DFT results

rutile TiO2 (P42/mnm) | HSE06 | theoretical bandgap: 3.38 eV [measured: band gap = 3.05 eV (rutile, 298 K)]
Ti3SiO8 (P2/m, no. 10), -3.6% (001) biaxial strain, out-of-plane dimension fixed | PBEsol | hole conductivity effective mass (directional harmonic mean): 4.243 m₀ | elastic strain energy: 46.54 meV/atom | average of the two in-plane principal stresses (tension taken as positive): -21.52 GPa